{"compound": "triclinic Tl3InH4S4", "space_group": "P1, No. 1", "method": "r2SCAN+D3(BJ)", "remark": "doubtful: the cell and its end members may not have kept one structure", "excess enthalpy over a mechanical mixture of P-1 InHS and P-1 TlHS [meV atom⁻¹]": -8.783}